[DFT-PBE] tetragonal Co3Pt2Ni2 (I4/mmm, no. 139), silver substitutional on platinum (Ag_Pt), 10% Ag substitution: lattice constant a = 2.656 Å, lattice constant c = 24.69 Å, mean distance from the doped site to its 12 nearest neighbours = 2.691 Å, change in volume per atom = 0.319 %
[EAM (force field)] Ni (Fm-3m), (111) surface, 17.8 Å film: surface energy = 1.44 J/m²; vs measured: Ni (Fm-3m): mean surface energy = 1.81 J/m² (solid-vapor, at the melting point)
[DFT (LDA)] Pt2CdSn (P-6m2), (11-20) surface, 6.2 Å film: surface energy = 1.39 J/m²
[DFT-PBEsol] monoclinic MnFe5 (C2/m, no. 12), (100) surface plane, d_slab = 3.4 Å: work function = 4.46 eV
[DFT (LDA)] hexagonal In2SeS (P-6m2, no. 187), mercury substitutional on indium (Hg_In) (next to 1 In and 3 Se), 6.25% Hg substitution (remark: doubtful): net spin moment of the cell = 0.000 μB, largest spin moment on one atom = 0.000 μB
[vdW-DF-cx] trigonal WSSe (P3m1, no. 156), neutral native sulfur interstitial (S_i), 36 atoms per supercell, pure elements as reference (remark: doubtful: it includes the strain energy of another functional's geometry): formation energy = 1.03 eV
[revPBE] orthorhombic PtPdGeSi (Pmc21, no. 26), (010) surface plane, d_slab = 18.3 Å: density of states within about 0.2 eV of the Fermi level = 0.320 states/eV per atom
[PET-MAD-S 1.6 (machine-learned potential)] trigonal Ge3Si (P3m1, no. 156), neutral germanium vacancy (V_Ge) (site 5 of 6), 32-site supercell, μ_Ge at the Ge-rich limit: formation energy = 2.85 eV
[revPBE] Hf2V2GeSi (P4mm), neutral H interstitial, 24-atom cell: density of states within about 0.4 eV of the Fermi level = 0.451 states/eV per atom
[BLYP] orthorhombic CoPt2Ni (Pmmm, no. 47), (110) surface plane, d_slab = 6.4 Å: density of states within about 0.2 eV of the Fermi level = 1.315 states/eV per atom, spin polarisation near the Fermi level = -64.66 %, largest spin moment on one atom = 1.954 μB
[PBE+D3(BJ)] trigonal Al2Cu (P-3m1, no. 164), neutral interstitial carbon (C_i), 27-site supercell, μ_Al at the Al-rich limit (remark: doubtful: it includes the strain energy of another functional's geometry): formation energy = 1.54 eV
[DFT-PBE] rhombohedral Ge7Si3 (R3m, no. 160), neutral germanium vacancy (V_Ge) (site 5 of 7), 30-site supercell, μ_Si at the Si-rich limit (remark: doubtful): formation energy = 2.35 eV
[DFT-PBE] triclinic Ba2NaAgCu2O4 (P-1, no. 2): lattice constant a = 5.532 Å, lattice constant b = 6.391 Å, lattice constant c = 6.794 Å
[DFT (LDA)] HfGeTe4 (Cmc21) (remark: doubtful: it includes the strain energy of another functional's geometry): formation energy = -0.46 eV per atom
[DFT-PBEsol] cubic Zn4SnSiO8 (F-43m, no. 216) (remark: doubtful: two programs disagree under PBEsol): hole mass (harmonic mean over directions) = 2.326 m_e
[DFT-PBEsol] L12 ScIn3, (111) surface plane, d_slab = 10.3 Å: mean distance to the nearest neighbour = 3.068 Å, distance between the film's outermost nuclei = 8.130 Å, shortest distance between two atoms = 3.017 Å
[DFT-PBE] Ru9Hg3BC2 (P-3m1): theoretical band gap = 0.00 eV
[DFT-PBEsol] orthorhombic Fe2PtPd (Pmmm, no. 47): formation energy = -0.12 eV per atom
[r²SCAN+rVV10] trigonal SnPtSe4 (P-3m1, no. 164), chromium substitutional on platinum (Cr_Pt), 1 out of 4 (remark: doubtful: it includes the strain energy of another functional's geometry): substitution energy = -0.39 eV
[optB88-vdW] 1T-titanium(IV) selenide (P-3m1, no. 164), atomically thin sheet, number of layers: 1: density of states within about 0.2 eV of the Fermi level = 0.249 states/eV per atom
[DFT-PBEsol] monoclinic lead tungsten oxide (C2/c, no. 15), neutral antisite tungsten on the lead sublattice (W_Pb), 24 atoms per supercell, pure elements as reference (remark: doubtful: it includes the strain energy of another functional's geometry): formation energy = 3.94 eV
[PBE+D3(BJ)] triclinic SbI3F8 (P-1, no. 2): mean distance to the nearest neighbour = 2.010 Å, mean distance from F to its nearest neighbour = 1.931 Å
[HSE06@PBE] tetragonal CsBrF (I4/mmm, no. 139), (110) surface plane, d_slab = 6.1 Å: electron affinity = 2.53 eV
[DFT-PBEsol] WRe, (010)-oriented film, thickness ≈ 9 Å, indexed as {110} in the underlying cubic cell, Ru substituted for the outermost Re: density of states within about 0.2 eV of the Fermi level = 1.285 states/eV per atom